{"formula": "gaseous FeBr2(CO)2", "case": "name: dibromodicarbonyliron", "xc": "PBE0-D3(BJ)//ωB97X-D3(BJ)", "remark": "not checked against measurements; a ground state's spin is unsure", "adiabatic ionization energy (AIE) [eV]": 8.79}
{"formula": "gaseous CuCl(py)", "case": "name: chloro(pyridine)copper", "xc": "B2GP-PLYP-D3(BJ)//ωB97X-D3(BJ)", "remark": "not checked against measurements; the double hybrid and the other functionals disagree; an electronic state is unsure", "adiabatic ionization energy (AIE) [eV]": 9.23}
{"formula": "gaseous [CuI]2", "case": "name: copper monoiodide dimer", "xc": "PBE0-D3(BJ)//ωB97X-D3(BJ)", "remark": "not checked against measurements", "adiabatic ionization energy (AIE) [eV]": 8.47, "adiabatic electron affinity (AEA) for forming the rearranged anion [eV]": 1.42}
{"formula": "gaseous SiHFClBr", "case": "name: bromochlorofluorosilane", "xc": "r²SCAN-D4//ωB97X-D3(BJ)", "adiabatic ionization energy (AIE) [eV]": 10.77}
{"formula": "gaseous GaH3(SMe2)", "case": "name: (dimethyl sulfide)trihydridogallium", "xc": "ωB97M-V//ωB97X-D3(BJ)", "remark": "not checked against measurements; DFT may falsely share the charge between the ion's pieces", "first adiabatic ionization energy (cation fragmented but still loosely held together) [eV]": 8.65}
{"formula": "gaseous CoOI", "case": "name: iodooxocobalt", "xc": "CCSD(T)//ωB97X-D3(BJ)", "remark": "not checked against measurements", "adiabatic IP (cation undergoes rearrangement) [eV]": 9.58, "EA (adiabatic) [eV]": 2.87}
{"formula": "gaseous TiCl3Br", "case": "name: bromotrichlorotitanium", "xc": "r²SCAN-D4//ωB97X-D3(BJ)", "remark": "not checked against measurements", "adiabatic ionization energy (AIE) [eV]": 10.65, "vertical electron affinity (VEA) [eV]": 1.95, "EA (adiabatic) [eV]": 2.48, "vertical photodetachment energy of the anion [eV]": 2.79}
{"formula": "gaseous Fe(CO)3(NH3)", "case": "name: amminetricarbonyliron", "xc": "B2GP-PLYP-D3(BJ)//ωB97X-D3(BJ)", "remark": "not checked against measurements; spin-contaminated; a ground state's spin is unsure", "adiabatic ionization energy (AIE) [eV]": 6.31}
{"formula": "gaseous Fe(CO)2(N2)", "case": "name: dicarbonyl(dinitrogen)iron", "xc": "ωB97M-V//ωB97X-D3(BJ)", "remark": "not checked against measurements; a ground state's spin is unsure", "adiabatic ionization energy (AIE) [eV]": 6.29}
{"formula": "gaseous CF", "case": "name: carbon monofluoride", "xc": "PBE0-D3(BJ)//ωB97X-D3(BJ)", "adiabatic ionization energy (AIE) [eV]": 9.39}
{"formula": "gaseous IrMeCl2", "case": "name: dichloro(methyl)iridium", "xc": "B2GP-PLYP-D3(BJ)//ωB97X-D3(BJ)", "remark": "not checked against measurements; a ground state's spin is unsure", "adiabatic ionization energy (AIE) [eV]": 9.27}
{"formula": "gaseous RuCl2Br", "case": "name: bromodichlororuthenium", "xc": "CCSD(T)//ωB97X-D3(BJ)", "remark": "not checked against measurements; a ground state's spin is unsure", "adiabatic ionization energy (AIE) [eV]": 9.37}
{"formula": "gaseous HCHO", "case": "name: formaldehyde", "xc": "r²SCAN-D4//ωB97X-D3(BJ)", "adiabatic ionization energy (AIE) [eV]": 10.58}
{"formula": "gaseous Zn", "case": "name: zinc atom", "xc": "ωB97M-V//ωB97X-D3(BJ)", "remark": "not checked against measurements", "adiabatic ionization energy (AIE) [eV]": 9.43}
{"formula": "gaseous LaCl3", "case": "name: lanthanum trichloride", "xc": "B2GP-PLYP-D3(BJ)//ωB97X-D3(BJ)", "remark": "not checked against measurements", "adiabatic ionization energy (AIE) [eV]": 10.11, "vertical electron affinity (VEA) [eV]": 1.39, "EA (adiabatic) [eV]": 1.47, "vertical photodetachment energy of the anion [eV]": 1.59}
{"formula": "gaseous SeH(tBu)", "case": "name: (tert-butyl)hydridoselenium", "xc": "CCSD(T)//ωB97X-D3(BJ)", "remark": "not checked against measurements", "adiabatic ionization energy (AIE) [eV]": 8.58}
{"formula": "gaseous SiCl(NHtBu)", "case": "name: (tert-butylamido)chlorosilicon", "xc": "ωB97M-V//ωB97X-D3(BJ)", "remark": "not checked against measurements", "adiabatic ionization energy (AIE) [eV]": 8.50}
{"formula": "gaseous (CH3)2CSH", "xc": "ωB97M-V//ωB97X-D3(BJ)", "remark": "not checked against measurements", "adiabatic ionization energy (AIE) [eV]": 6.38}
{"formula": "gaseous SePh", "case": "name: phenylselenium", "xc": "ωB97M-V//ωB97X-D3(BJ)", "remark": "not checked against measurements", "adiabatic ionization energy (AIE) [eV]": 8.25}
{"formula": "gaseous FeEt(CO)", "case": "name: carbonyl(ethyl)iron", "xc": "ωB97M-V//ωB97X-D3(BJ)", "remark": "not checked against measurements; a ground state's spin is unsure; spin-contaminated", "adiabatic IP (cation undergoes rearrangement) [eV]": 6.97}
{"formula": "gaseous CF3CF2CF", "xc": "ωB97M-V//ωB97X-D3(BJ)", "remark": "not checked against measurements", "adiabatic IP (cation undergoes rearrangement) [eV]": 9.08}
{"formula": "gaseous OF2", "case": "name: oxygen difluoride", "xc": "ωB97M-V//ωB97X-D3(BJ)", "adiabatic ionization energy (AIE) [eV]": 12.95}
{"formula": "gaseous SiH4", "case": "name: silane", "xc": "r²SCAN-D4//ωB97X-D3(BJ)", "remark": "not checked against measurements", "adiabatic IP (cation undergoes rearrangement) [eV]": 10.77}
{"formula": "gaseous GaH2F", "case": "name: fluorodihydridogallium", "xc": "B2GP-PLYP-D3(BJ)//ωB97X-D3(BJ)", "remark": "not checked against measurements", "adiabatic IP (cation undergoes rearrangement) [eV]": 9.34, "EA (adiabatic) [eV]": 0.42, "vertical photodetachment energy of the anion [eV]": 1.35}